Simulation summary

* surface reaction CH3C(C)C(C)(CH3)O_ads → CH3C(C)C(CH3)O_ads + C_ads over Ru(0001): harmonic transition-state theory on rev-vdW-DF2 (remark: this method missed its lab check on barriers) log10(kf/s⁻¹) at 200 °C 5.7, log10(kf/s⁻¹) at 300 °C 7.1, log10(kf/s⁻¹) at 400 °C 8.1, log10 of the reverse rate constant in s⁻¹ at 300 °C, per site at unit coverages 1.1
* reaction CH2CHCH* + O* → CHCHCH* + OH* on the Mo(110) surface: harmonic transition-state theory on rev-vdW-DF2 (remark: this method missed its lab check on barriers) log10(kf/s⁻¹) at 200 °C, per site at unit coverages -0.1, log10(kf/s⁻¹) at 300 °C, per site at unit coverages 2.2, log10(kf/s⁻¹) at 400 °C, per site at unit coverages 3.8, log10 of the reverse rate constant in s⁻¹ at 300 °C, per site at unit coverages 7.5